Simulation summary

a mean-field microkinetic model on optB88-vdW//rev-vdW-DF2 (worse than guessing on published processes) run on thermal ALD of Mo on Mo(321) using Mo(N(CH3)2)4 and Si2H6, doses: 10 Pa for 2 s then 100 Pa for 10 s, with 5 s purges (remark: this model missed its lab check; every site acts as a step edge in the model; the model has no sink for the precursor's carbon, so any that stays limits growth; saturation is unsure, as dense layers rebuild the surface; no growth of Mo, with solid Si3N4 favoured; that may be false, as this functional puts deposition too far uphill) finished: net Mo growth per cycle (100 °C) = 0.00 atoms/nm², net Mo growth per cycle (200 °C) = 0.00 atoms/nm²